Simulation summary

compound	case	theory	remark	binding energy relative to the free atom (positive = bound) [eV]
one Co adatom on H/Si(100)-(2×1) with H–Si–Si–H dimers	surface reactions not excluded	HSE06+D3(BJ)//r2SCAN+rVV10	the same calculation in r2SCAN+rVV10 missed its lab check; it reacts with the surface, and a lower structure may well be missing	2.08
a single Cu adatom on Mo(110), with half a layer of O in threefold hollows (2×1)	unreacted with the surface	r2SCAN+rVV10	this method missed its lab check	3.00
single Mo adatom on α-cristobalite SiO2(101) with 4.9 Si-H per nm²	no chemical reaction with the support	rev-vdW-DF2	the same calculation in r2SCAN+rVV10 missed its lab check; rests on an intact structure that is metastable against reacting with the surface	0.22
single Ir adatom on TiN(111), with a full layer of O in the places of the next N, and H on one O in three	no chemical reaction with the support	r2SCAN+rVV10	this method missed its lab check; rests on an intact structure that is metastable against reacting with the surface; an idealized termination	1.37
adsorbed Co monomer on clean TaN(100) (cubic, distorted)	no chemical reaction with the support	GGA-PBEsol	the same calculation in r2SCAN+rVV10 missed its lab check; a soft, vacancy-free slab, unlike the real crystal	3.90
single Ni atom adsorbed on monolayer MoS₂	no chemical reaction with the support	GGA-PBEsol	the same calculation in r2SCAN+rVV10 missed its lab check	4.04
single Au adatom on clean α-Al₂O₃(0001)	no chemical reaction with the support	r2SCAN+rVV10	this method missed its lab check	1.23